Calculated properties

1. am-InGaZnO₄, Ga atom (with a share of the trapped electrons; neighbours O at 1.88, 1.88, 1.90, 2.07 and 2.09 Å; nearest metal In at 2.93 Å; 2.24 Å from the defect) at an O vacancy (charge 0; the missing O was bonded to 3 In and 1 Ga; nearest metals In at 1.7 Å, In at 2.2 Å, Ga at 2.2 Å, In at 2.3 Å and Ga at 3.5 Å): LAK ΔSCF on r2SCAN geometries (remark: not checked against measurements; a learned potential made the glass; it may ionize in a larger cell) Ga 2p core-level binding energy shift relative to the Ga average in the defect-free film -0.36 eV
2. am-Ga₂O₃, Ga atom (neighbours O at 1.86, 1.88 and 1.90 Å; H at 1.56 Å; nearest metal Ga at 2.90 Å; 1.56 Å from the defect) at an O vacancy holding two H (charge 0; as two H on metals; the missing O was bonded to 3 Ga; nearest metals Ga at 1.7 Å, Ga at 1.9 Å, Ga at 2.1 Å, Ga at 2.9 Å and Ga at 3.2 Å): LAK ΔSCF on r2SCAN geometries (remark: not checked against measurements; a learned potential made the glass) Ga 2p core-level binding energy shift relative to the Ga average in the defect-free film 0.44 eV